Compound	Symmetry	System	Theory	Remark	Result
Hf0.5Zr0.5O2/SiO2/(001) Si heterostructure	-	Hf atom (bonded to 6 O at 1.97 to 2.41 Å; 4.3 Å from the defect's centre; 0.7 Å into the amorphous SiO2 from the SiO2/Hf0.5Zr0.5O2 interface nearest the channel's lower face) at interstitial H (charge +1; 2.8 Å into the amorphous SiO2 from the SiO2/Hf0.5Zr0.5O2 interface nearest the channel's lower face) in a stack	HSE06 ΔSCF	atoms' shifts narrowly missed their lab check; one small model of the interface; without the defect, a final state kept from drawing electrons into an empty level; a final state kept from drawing electrons into an empty level; the frozen core made Hf's shifts 21% too large in test molecules	ΔE_B(Hf 4f) relative to the same atom in the defect-free system 0.38 eV
α-Al2O3	R-3c	interstitial Ru, charge -1, spin 1/2, about C1 symmetry, nucleus: O with 3 Al at 1.83 to 1.93 Å and 1 Ru at 2.25 Å, 2.25 Å from the atom with the most spin	DD-PBE0 on HSE06 geometries	this charge is never the stable one	isotropic part of the ¹⁷O hyperfine tensor -58.9 MHz; ¹⁷O dipolar hyperfine coupling T (A∥ = a_iso + 2T) -13.0 MHz; oxygen-17 quadrupole coupling constant (QCC) 1.88 MHz; integrated spin magnetization in the atom's Voronoi volume 0.073 electrons